formula & symmetry & method & remark & adsorption energy ΔE$_{ads}$ of H$_{2}$ dissociated into neighboring fragments, calculated with r2SCAN [eV] \\
\hline
(010)-oriented Zn$_{5}$Mg$_{2}$O$_{7}$ surface & Cc, No. 9 & r2SCAN meta-GGA & on (010), next to O and Zn & -0.38 \\